Task: estimate the PBE+U result for NdMn4Cu3O12 (Im-3).
Answer: unit-cell parameter a 7.457 Å